{"formula": "tetragonal ordered Mg0.5Hg0.5SiP2", "sg": "I-4", "case": "temperature: 900, carriers: holes, doping: 19", "xc": "r2SCAN", "ratio of the best axis's peak power factor with holes at 900 K by AMSET to the worst axis's at that doping": 1.2, "peak figure of merit with holes at 900 K for an assumed lattice": 1.53, "holes' deformation potential [eV]": 1.4, "electronic permittivity, as AMSET was given it": 9.7, "static permittivity, as AMSET was given it": 12.7, "polar phonon's effective energy [meV]": 34}